Calculated properties

BiCu3O6 in Cmmm
functional: DFT-r2SCAN
largest local moment: 0.87 μ_B
net magnetization: 0.42 T
abs(P(EF)): 96 %
energy of the lowest non-ferromagnetic order relative to the ferromagnetic state: 14 meV per magnetic atom

Ag2MnGeTe4 in I-4
functional: DFT-r2SCAN
largest local moment: 4.34 μ_B
net magnetization: 0.00 T
energy of the lowest non-ferromagnetic order relative to the ferromagnetic state: -14 meV per magnetic atom

Ti3V5O16 in Cm
functional: r²SCAN+U
largest local moment: 0.85 μ_B
net magnetization: 0.22 T
energy of the lowest non-ferromagnetic order relative to the ferromagnetic state: 3 meV per magnetic atom

Ba2La2Co4O11 in Pmmm
functional: DFT-HSE06
largest local moment: 2.97 μ_B
net magnetization: 0.00 T